1. first transition state in the aqueous cleavage of the Si-O bond of Si(CH3)2(OH)-OSi(OH)3 (a cluster model of a low-k organosilicate) by HF, 3 further explicit waters, etchant at 1 mol/L, associative path; at this point: Si-F forms: ωB97M-V/SMD//B3LYP-D4 Si-O Wiberg bond order (bond to the leaving group) 0.60, intrinsic atomic orbital charge on the central Si 1.70 e, intrinsic atomic orbital charge on the leaving O -1.03 e, Si-F Wiberg bond order (forming bond) 0.20
2. third intermediate in the aqueous cleavage of the Si-O bond of Si(OSiH3)(OH)2-OSiH3 (a cluster model of SiO2) by NH3, 3 further explicit waters, etchant at 1 mol/L, associative path; at this point: adduct: ωB97M-V/SMD//B3LYP-D4 Si-O Wiberg bond order (bond to the leaving group) 0.25, intrinsic atomic orbital charge on the central Si 1.81 e, intrinsic atomic orbital charge on the leaving O -0.85 e, Si-N Wiberg bond order (new bond) 0.44
3. first transition structure for hydrolytic Si–O bond scission aided by H<sub>3</sub>PO<sub>4</sub> in Si(OSiH<sub>3</sub>)<sub>2</sub>(OCH<sub>3</sub>)-OSiH<sub>3</sub> (a molecular model of SiO<sub>2</sub>) in aqueous medium, 3 further explicit waters, etchant at 1 mol/L, associative path; at this point: Si-O forms: ωB97M-V/SMD//B3LYP-D4 Si-O Wiberg bond order (bond to the leaving group) 0.63, intrinsic atomic orbital charge on the central Si 1.88 e, intrinsic atomic orbital charge on the leaving O -1.00 e, Si-O Wiberg bond order (forming bond) 0.19
4. the second intermediate in the aqueous cleavage of the Si-O bond of Si(OH)F2-OSiH3 (a cluster model of SiO2) by water (helped by acetic acid), 3 further explicit waters, etchant at 1 mol/L, associative path; at this point: adduct: ωB97M-V/SMD//B3LYP-D4 Si-O Wiberg bond order (bond to the leaving group) 0.63, intrinsic atomic orbital charge on the central Si 1.94 e, intrinsic atomic orbital charge on the leaving O -1.01 e